DFT results

the decomposition of surface-bound CH2CHCH to surface-bound CHCHCH and hydrogen adatom on Pt(111) was studied in rev-vdW-DF2, where its carbon-hydrogen distance in the activated complex (bond being broken) equals 1.54 Å, its abs(ν_imag) at the TS, rigid slab equals 808 1/cm, its q_Bader(ads) at the TS equals -0.03 e and its zero-point energy correction to the forward activation energy equals -0.13 eV.